First-principles data

- α-AlF₃, (11-20) surface, ligand transfer F* + BCl3 → Cl* + BFCl2, which hands Cl to a top Al atom (originally bonded to 5 F), periodic surface cell, 1.39 nm² in area: r2SCAN+rVV10 r(Cl-Al) at the TS, bond formed 2.16 Å, r(B-F) at the TS, bond formed 1.35 Å, boron-chlorine distance in the transition-state geometry, for the bond that breaks 2.48 Å, fluorine-aluminum distance in the transition-state geometry, for the bond that breaks 2.54 Å, lower bound for the TS imaginary mode (magnitude) 131 cm-1